Calculated properties

[rev-vdW-DF2//r2SCAN+rVV10] methylated amorphous SiO2 (a model of SiOCH), with 2.8 Si-CH3 and 1.4 OH per nm², reaction O-H* + GeH4 → O-GeH3* + H2, 1.45 nm² cell (remark: r2SCAN+rVV10 missed its lab check on barriers; one patch of a glass that a learned potential made; the slab may have a lower form): activation energy from the adsorbed state = 1.95 eV, ETS relative to the separated reactants = 1.66 eV
[DFT-r2SCAN] ordered Hf₀.₅Zr₀.₅O₂ [P1̄, no. 2], point defect S_{O}, an ordered alloy, on the 2i site with 1 Hf + 2 Zr + 1 O neighbours at a mean 2.20 Å (remark: this charge state isn't settled): Bader charge of the S atom in charge state -2 = -1.29 e
[harmonic transition-state theory on optB88-vdW//rev-vdW-DF2] the reaction Co(NO)* → Co* + NO* on Co/Si-terminated CoSi(100) precovered with 15.4 Si per nm², 1.17 nm² cell (remark: the same calculation in rev-vdW-DF2 missed its lab check on clean surfaces' barriers; the surface itself rearranges; the layer rearranges into a higher form than its reference, and a lower one may exist; the program warned about an electronic state): log₁₀(k_−1/s⁻¹), reverse step, per site with θ = 1 for each reacting adsorbate, T = 300 °C = -2.6
[PBEsol ΔSCF on r2SCAN geometries] sapphire (aluminum(III) oxide), point defect P_{Al}, charge -2, atom: Al with 6 O at 1.82 to 2.35 Å, 2.5 Å from the defect (remark: such values missed their lab check, which had only other elements): change in aluminum 2p binding energy from its perfect-crystal value = -0.81 eV